Simulation summary

Task: estimate the LDA result for Ni2PtAuBi6 in Pm.
Answer: cell volume per atom 23 Å³ per atom

Q: What does HSE06 give for YLuSc2InN5 in C2?
A: The cell volume per atom is 13 Å³ per atom.

Task: estimate the r2SCAN result for La2CoNiO5 in P-1.
Answer: cell volume per atom 13 Å³ per atom

Q: What does PBEsol give for GaAl4P2As3 in Imm2?
A: The cell volume per atom is 22 Å³ per atom.

Q: What does r2SCAN+rVV10 give for TaPt in Pmma?
A: The cell volume per atom is 16 Å³ per atom.

Q: What does HSE06 give for ordered In0.5Al0.5As0.125P0.625Sb0.25 in P1?
A: The cell volume per atom is 25 Å³ per atom.

Q: What does PBEsol give for Ti4NbGa3 in I4/mcm?
A: The cell volume per atom is 16 Å³ per atom.

Q: What does MACE-MPA-0 (machine-learned potential) give for HfZrS3 in C2/m?
A: The cell volume per atom is 20 Å³ per atom.